LiSbS2 (space group Pmmm) / GGA-PBEsol / first-shell Li bond distance (max.) 2.404 Å
triclinic Li₃Te₄TaO₁₂ (space group P1, #1), -2.25% (001) biaxial strain / GGA-PBE / first-shell Li bond distance (max.) 2.074 Å / out-of-plane strain normal to (001) 1.526 %
triclinic Li₃AlAs₂Mo₂O₁₄ (space group P1̄, #2), -2.4% strain applied along the [001] axis / GGA-PBE / first-shell Li bond distance (max.) 2.255 Å / average transverse strain 0.523 %
monoclinic ordered LiCl₀.₇₅Br₀.₂₅ (space group C2/m, #12), +1.2% (010) biaxial strain / GGA-PBEsol / first-shell Li bond distance (max.) 2.668 Å / out-of-plane strain normal to (010) -0.636 %
triclinic Li₂CuW₂O₈ (space group P1̄, #2), +1.5% strain applied along the [100] axis / GGA-PBE / first-shell Li bond distance (max.) 2.171 Å / average transverse strain -0.228 %
LiHfZr2 (space group Pmm2), -0.75% uniaxial strain along [001] / GGA-PBEsol / first-shell Li bond distance (max.) 3.194 Å / average transverse strain 0.237 %
monoclinic LiScAs₂O₇ (space group C2, #5), +2.4% strain applied along the [100] axis / GGA-PBEsol / first-shell Li bond distance (max.) 2.176 Å / average transverse strain -0.586 %
orthorhombic LiZrNbAg (space group Pmm2, #25), -1% (100) biaxial strain / GGA-PBE / first-shell Li bond distance (max.) 3.214 Å / out-of-plane strain normal to (100) 0.653 %